* brianite (Na$_2$CaMg(PO$_4$)$_2$): r2SCAN shifted to the HSE06 gap static refractive index n(0) 1.61, optical dielectric constant 2.58, refractive index at 589 nm 1.62, optical birefringence (λ → ∞) 0.006, birefringence value (Δn) at λ = 589 nm 0.006, V$_d$ 78
* ZrO$_2$ (space group C2/m): r2SCAN shifted to the HSE06 gap static refractive index n(0) 1.93, optical dielectric constant 3.74, refractive index at 589 nm 1.97, optical birefringence (λ → ∞) 0.059, birefringence value (Δn) at λ = 589 nm 0.064, V$_d$ 39 [lab value: ZrO2 (phase not stated): refractive index 2.2 (mean index), size of the birefringence 0.07; ZrO2 (tetragonal, P42/nmc): electronic permittivity 4.9 (average over directions)]
* Rb$_2$KTlI$_4$ (space group P2/m): r2SCAN+rVV10 shifted to the HSE06 gap static refractive index n(0) 1.86, optical dielectric constant 3.44, refractive index at 589 nm 1.92, optical birefringence (λ → ∞) 0.008, birefringence value (Δn) at λ = 589 nm 0.011, V$_d$ 19
* LiCeOSe (space group P4/nmm): r2SCAN shifted to the HSE06 gap static refractive index n(0) 2.10, optical dielectric constant 4.42, refractive index at 589 nm 2.16, optical birefringence (λ → ∞) 0.059, birefringence value (Δn) at λ = 589 nm 0.061, V$_d$ 25